crystal & system & method & remark & thermochemical threshold energy at 0 K [eV] \\
\hline
electron-induced dipolar dissociation of gaseous Sc(OAc)3 into Sc(OAc)2⁺ and OAc⁻ & - & PBE0-D3(BJ)//ωB97X-D3(BJ) & not checked against measurements & 8.05 \\
gas-phase dissociative ionization e⁻ + CrO2Et2 → Cr(O)Et2⁺ (rearranged) + O + 2 e⁻ & - & B2GP-PLYP-D3(BJ)//ωB97X-D3(BJ) & not checked against measurements; the double hybrid and the other functionals disagree; spin-contaminated & 13.70 \\
gas-phase dissociative ionization e⁻ + Cr(CO)4(CNMe) → Cr(CO)3(CNMe) + CO⁺ + 2 e⁻ & CNMe: methyl isocyanide & r2SCAN-D4//ωB97X-D3(BJ) & - & 15.70 \\
gas-phase dissociative ionization e⁻ + Te(NMe2)2 → Te(NMe2) + NMe2⁺ (rearranged) + 2 e⁻ & - & PBE0-D3(BJ)//ωB97X-D3(BJ) & not checked against measurements & 7.53 \\
gas-phase dissociative electron attachment e⁻ + Hf(NHMe)(NMe2)3 → Hf(NMe2)3⁻ + NHMe & - & PBE0-D3(BJ)//ωB97X-D3(BJ) & not checked against measurements & 4.05 \\
dissociative electron capture by gaseous SeCl(NiPr2) to give Se(NiPr2)⁻ and atomic chlorine & - & ωB97M-V//ωB97X-D3(BJ) & not checked against measurements & 1.21 \\
the gas-phase dissociative electron attachment e⁻ + CrO2Et2 → Cr(O)Et2⁻ + O & - & PBE0-D3(BJ)//ωB97X-D3(BJ) & not checked against measurements; the double hybrid and the other functionals disagree & 3.34 \\
the gas-phase dissociative ionization e⁻ + BPhCl2 → BCl2 + Ph⁺ + 2 e⁻ & - & r2SCAN-D4//ωB97X-D3(BJ) & not checked against measurements & 12.97 \\
gas-phase ion-pair formation e⁻ + Co(CO)(NO)(PMe3) → Co(CO)(NO)⁻ + PMe3⁺ + e⁻ & - & PBE0-D3(BJ)//ωB97X-D3(BJ) & not checked against measurements & 7.72 \\
gas-phase ion-pair formation e⁻ + Cr(CO)4(PMe3) → Cr(CO)3(PMe3)⁻ + CO⁺ + e⁻ & - & B2GP-PLYP-D3(BJ)//ωB97X-D3(BJ) & not checked against measurements; a ground state's spin is unsure; spin-contaminated & 15.26 \\
gas-phase dissociative ionization e⁻ + Se(OH)(OtBu) → Se(OH)⁺ + OtBu + 2 e⁻ & - & B2GP-PLYP-D3(BJ)//ωB97X-D3(BJ) & not checked against measurements & 11.61 \\
dissociative (e,2e) ionization of gas-phase Fe(CO)4(N2) to N2⁺ and neutral Fe(CO)4 & - & PBE0-D3(BJ)//ωB97X-D3(BJ) & the double hybrid and the other functionals disagree; a ground state's spin is unsure & 16.20 \\
gas-phase dissociative electron attachment e⁻ + CoCp(C2Me2)(CO) → CoCp(CO)⁻ + MeC≡CMe & C2Me2: 2-butyne & ωB97M-V//ωB97X-D3(BJ) & not checked against measurements; the double hybrid and the other functionals disagree; spin-contaminated & -0.11 \\
gas-phase dissociative ionization e⁻ + Se(NMe2)2 → Se(NMe2) + NMe2⁺ (rearranged) + 2 e⁻ & - & CCSD(T)//ωB97X-D3(BJ) & not checked against measurements & 7.64 \\
the gas-phase dissociative electron attachment e⁻ + In(SiMe3)Cl2 → InCl2 + SiMe3⁻ & - & CCSD(T)//ωB97X-D3(BJ) & not checked against measurements & 1.96 \\
gas-phase dissociative electron attachment e⁻ + CuCl(NMe3) → CuCl⁻ + NMe3 & - & CCSD(T)//ωB97X-D3(BJ) & not checked against measurements & 0.87 \\
DD process e⁻ + ScCl3(NC5H5) → ScCl3⁻ + NC5H5⁺ + e⁻ in the gas phase & py: pyridine & r2SCAN-D4//ωB97X-D3(BJ) & not checked against measurements & 8.70 \\
gas-phase ion-pair formation e⁻ + TeCl(OSiMe3) → TeCl⁻ + OSiMe3⁺ (rearranged) + e⁻ & - & PBE0-D3(BJ)//ωB97X-D3(BJ) & not checked against measurements & 6.51 \\
gas-phase dissociative electron attachment e⁻ + ZrH(vinyl)3 → Zr(vinyl)3 + H⁻ & - & B2GP-PLYP-D3(BJ)//ωB97X-D3(BJ) & not checked against measurements & 2.46 \\
gas-phase dissociative ionization e⁻ + Ti(MeCp)H3 → Ti(MeCp)H2 + H⁺ + 2 e⁻ & - & CCSD(T)//ωB97X-D3(BJ) & not checked against measurements; some of this molecule's thresholds have a large triples correction & 16.12 \\
gas-phase dissociative ionization e⁻ + MnCp(CO)2(N2) → MnCp(CO)(N2)⁺ + CO + 2 e⁻ & - & PBE0-D3(BJ)//ωB97X-D3(BJ) & a ground state's spin is unsure & 8.02 \\
the gas-phase ion-pair formation e⁻ + SbCl3(SMe2) → SbCl2(SMe2)⁺ + Cl⁻ + e⁻ & - & B2GP-PLYP-D3(BJ)//ωB97X-D3(BJ) & not checked against measurements & 6.15 \\
gas-phase dissociative ionization e⁻ + Ti(OMe)4(OMe2) → Ti(OMe)3(OMe2) + OCH3⁺ (rearranged) + 2 e⁻ & - & r2SCAN-D4//ωB97X-D3(BJ) & not checked against measurements & 11.55 \\
gas-phase dissociative electron attachment e⁻ + TeMePh → TeMe⁻ + Ph & - & CCSD(T)//ωB97X-D3(BJ) & not checked against measurements & 1.03 \\